Calculations on a Ga atom (bonded to 4 O; 3.48 Å from the defect) at an O vacancy (charge +2; the missing O was bonded to 3 Ga; nearest metals Ga at 1.9 Å, Ga at 2.1 Å, Ga at 2.4 Å, Ga at 3.5 Å and Ga at 3.5 Å) in Ga2O3 (amorphous) with LAK on r2SCAN geometries (remark: such values missed their lab check; a learned potential made the glass) yield a gallium-71 quadrupolar coupling C_Q of -13.2 MHz.
With LAK on r2SCAN geometries, we obtain for a Ga atom (bonded to 4 O; 3.69 Å from the defect) at interstitial H (charge +1; as a hydroxyl; nearest metals Ga at 2.4 Å, Zn at 2.5 Å, Zn at 2.5 Å, Ga at 2.6 Å and Ga at 2.8 Å) in a-Ga-Zn-O (cation ratio Ga:Zn = 5:1) (remark: such values missed their lab check; a learned potential made the glass; the sign means little, as η is near 1) a gallium-71 quadrupolar coupling C_Q of 12.7 MHz.
Calculations on a Ga atom (bonded to 4 O; 3.33 Å from the defect) at interstitial H (charge -1; as H on metal; nearest metals Zn at 1.7 Å, In at 1.9 Å, Zn at 2.6 Å, In at 3.2 Å and In at 3.3 Å) in amorphous In-Ga-Zn-O (In:Ga:Zn = 5:1:3) with r²SCAN (remark: such values missed their lab check; a learned potential made the glass; usually not the lowest form at this charge; includes a lasting rearrangement of the glass; the sign means little, as η is near 1) yield a gallium-71 quadrupolar coupling C_Q of 9.6 MHz and an EFG asymmetry parameter η of 0.94.
With HSE06 on r2SCAN geometries, we obtain for a Ga atom (bonded to 4 O; 3.80 Å from the defect) at interstitial H (charge -1; as H on metal; nearest metals Ga at 1.7 Å, Zn at 1.9 Å, Ga at 2.5 Å, Ga at 2.6 Å and Ga at 3.2 Å) in amorphous In-Ga-Zn-O (In:Ga:Zn = 1:4:1) (remark: such values missed their lab check; a learned potential made the glass; usually not the lowest form at this charge) a gallium-71 quadrupolar coupling C_Q of 18.0 MHz.
With r2SCAN with semicore states, we obtain for a Ga atom (bonded to 4 O at 1.82 to 1.88 Å) (the lower in coupling of 2 such) in a-In-Ga-O (cation ratio In:Ga = 1:2) (defect-free, quenched sample 5) (remark: such values missed their lab check; a learned potential made the glass) a gallium-71 quadrupolar coupling C_Q of -14.6 MHz.
Calculations on a Ga atom (bonded to 5 O at 1.88 to 1.95 Å) in a-In-Ga-O (cation ratio In:Ga = 1:5) (defect-free, quenched sample 4) with r2SCAN with semicore states (remark: such values missed their lab check; a learned potential made the glass) yield a gallium-71 quadrupolar coupling C_Q of -7.9 MHz.
Calculations on a Ga atom (neighbours O at 1.84, 1.86 and 1.87 Å; H at 1.60 Å; nearest metal Zn at 3.01 Å; 1.6 Å from the defect) at an O vacancy holding one H (charge +1; as H on metal; the missing O was bonded to 2 Ga and 1 Zn; nearest metals Ga at 1.7 Å, Zn at 2.2 Å, Ga at 2.9 Å, Ga at 3.0 Å and Zn at 3.3 Å) in amorphous In-Ga-Zn-O (In:Ga:Zn = 1:2:1) with LAK on r2SCAN geometries (remark: such values missed their lab check; a learned potential made the glass; includes a lasting rearrangement of the glass; the sign means little, as η is near 1) yield a gallium-71 quadrupolar coupling C_Q of 13.6 MHz and an EFG asymmetry parameter η of 0.96.
With r2SCAN with semicore states, we obtain for a Ga atom (bonded to 5 O at 1.87 to 2.03 Å) in amorphous Ga-Zn oxide (Ga:Zn = 2:1) (defect-free, quenched sample 7) (remark: such values missed their lab check; a learned potential made the glass) a gallium-71 quadrupolar coupling C_Q of 30.5 MHz.
With HSE06 on r2SCAN geometries, we obtain for a Ga atom (bonded to 6 O; 2.93 Å from the defect) at interstitial H (charge -1; as H on metal; nearest metals Ga at 1.7 Å, In at 1.9 Å, Ga at 2.9 Å, Ga at 3.0 Å and In at 3.5 Å) in amorphous In-Ga oxide (In:Ga = 1:1) (remark: such values missed their lab check; a learned potential made the glass; usually not the lowest form at this charge) a gallium-71 quadrupolar coupling C_Q of 15.4 MHz.
With r²SCAN, we obtain for a Ga atom (bonded to 4 O; 2.83 Å from the defect) at interstitial H (charge -1; as H on metal; nearest metals Zn at 1.6 Å, Zn at 2.2 Å, Zn at 2.4 Å, Zn at 2.8 Å and Ga at 2.8 Å) in a-Ga-Zn-O (cation ratio Ga:Zn = 1:1) (remark: such values missed their lab check; a learned potential made the glass; usually not the lowest form at this charge; includes a lasting rearrangement of the glass) a gallium-71 quadrupolar coupling C_Q of 18.6 MHz and an EFG asymmetry parameter η of 0.70.
With HSE06 on r2SCAN geometries, we obtain for a Ga atom (with a share of the trapped electrons; neighbours O at 1.90, 1.90, 2.08 and 2.12 Å; nearest metal Zn at 2.85 Å; 1.8 Å from the defect) at an O vacancy (charge 0; the missing O was bonded to 1 Ga and 3 Zn; nearest metals Zn at 1.6 Å, Zn at 1.7 Å, Ga at 1.8 Å, Zn at 2.3 Å and Zn at 3.5 Å) in a-Ga-Zn-O (cation ratio Ga:Zn = 1:2) (remark: such values missed their lab check; a learned potential made the glass; the sign means little, as η is near 1) a gallium-71 quadrupolar coupling C_Q of 7.8 MHz and an EFG asymmetry parameter η of 0.92.
With r²SCAN, we obtain for a Ga atom (bonded to 4 O; 3.92 Å from the defect) at an O vacancy (charge 0; the missing O was bonded to 3 In; nearest metals In at 1.9 Å, In at 1.9 Å, In at 2.3 Å, Zn at 3.5 Å and Zn at 3.5 Å) in amorphous In-Ga-Zn-O (In:Ga:Zn = 3:1:2) (remark: such values missed their lab check; a learned potential made the glass) a gallium-71 quadrupolar coupling C_Q of 9.6 MHz and an EFG asymmetry parameter η of 0.85.